| Formula | Symmetry | System | Theory | Remark | p contribution to the site's PAW-sphere spin magnetisation [electrons] |
|---|---|---|---|---|---|
| monoclinic hafnia | #14 | N-on-O substitution (NO), charge 0, spin 1/2, on the O site with 3 Hf at a mean 2.08 Å, about C1 symmetry, nucleus: O with 3 Hf at 2.04 to 2.14 Å, 2.8 Å from the atom with the most spin | HSE06 | this charge is never the stable one | 0.025 |
| low quartz (silicon dioxide) | - | vacancy–vacancy complex (VO–VO), charge +1, spin 1/2, about C1 symmetry, nucleus: O with 2 Si at 1.61 to 1.64 Å, 1.64 Å from the atom with the most spin, the higher in isotropic coupling's size of 2 such | HSE06 | this charge is never the stable one | 0.032 |
| α-Al2O3 | R-3c | Cu on Al's site, charge +1, spin 1/2, about C1 symmetry, nucleus: O with 1 Cu at 1.86 Å and 3 Al at 1.90 to 2.05 Å, 1.86 Å from the atom with the most spin | HSE06 | - | -0.028 |
| β-silicon nitride | #176 | native N interstitial (N_{i}), charge -2, spin 1/2, about C1 symmetry, nucleus: N with 3 Si at 1.70 to 1.86 Å, 2.07 Å from the atom with the most spin | HSE06 | this charge is never the stable one | 0.250 |